chalcopyrite CdGeAs<sub>2</sub> (I-42d, No. 122), (101) slab
functional: r²SCAN+rVV10
surface energy: 0.81 J/m^2

BaMn<sub>2</sub>Sb<sub>2</sub> (I4/mmm, No. 139), (001) slab
functional: r2SCAN meta-GGA
surface energy: 0.49 J/m^2